Within r2SCAN+rVV10, orthorhombic InSi2P (Pca21) is found to have a lowest optical vibration at Γ of 56 cm⁻¹, a highest vibration at Γ, with the longitudinal shift of 500 cm⁻¹ and a polar coupling factor 1/ε∞ − 1/ε0 of 0.0105.
triclinic MoWS8 (P1) was studied in r2SCAN+rVV10, where its lowest optical vibration at Γ equals 10 cm⁻¹, its highest vibration at Γ, with the longitudinal shift equals 475 cm⁻¹ and its largest principal static permittivity equals 9.7.
Na2NiTiO4 (Pbcm) was studied in r2SCAN+U, where its lowest optical vibration at Γ equals 77 cm⁻¹.
cubic AlIn7As8 (F-43m) was studied in r2SCAN+rVV10, where its lowest optical vibration at Γ equals 42 cm⁻¹, its highest vibration at Γ, with the longitudinal shift equals 327 cm⁻¹ and its polar coupling factor 1/ε∞ − 1/ε0 equals 0.0155.
monoclinic Mo2FeBi3O12 (C2/c) was studied in r2SCAN+U, where its lowest optical vibration at Γ equals 48 cm⁻¹.
RbBa3O2 (Pmmn) was studied in r2SCAN, where its lowest optical vibration at Γ equals 13 cm⁻¹ and its highest vibration at Γ, without the longitudinal shift equals 375 cm⁻¹.
Within r2SCAN+D4, triclinic Bi4As4O11S (P1) is found to have a lowest optical vibration at Γ of 38 cm⁻¹ and a highest vibration at Γ, with the longitudinal shift of 752 cm⁻¹.
rhombohedral Pt3S2 (R-3m) was studied in r2SCAN+rVV10, where its lowest optical vibration at Γ equals -48 cm⁻¹ and its highest vibration at Γ, without the longitudinal shift equals 409 cm⁻¹.
InGeSiP (Pmm2) was studied in r2SCAN+rVV10, where its lowest optical vibration at Γ equals 56 cm⁻¹, its highest vibration at Γ, with the longitudinal shift equals 449 cm⁻¹ and its polar coupling factor 1/ε∞ − 1/ε0 equals 0.0101.
Within r2SCAN+rVV10, trigonal GaBeAsTe (P3m1) is found to have a lowest optical vibration at Γ of 62 cm⁻¹, a highest vibration at Γ, with the longitudinal shift of 539 cm⁻¹ and a largest principal static permittivity of 10.9.
Within r2SCAN+U, NiNb2O6 (P42/mnm) is found to have a lowest optical vibration at Γ of -101 cm⁻¹.
Within r2SCAN+rVV10, monoclinic MgPb4SeS4 (C2/m) is found to have a lowest optical vibration at Γ of 43 cm⁻¹, a highest vibration at Γ, with the longitudinal shift of 300 cm⁻¹ and a mean frequency of the polar vibrations of 77 cm⁻¹.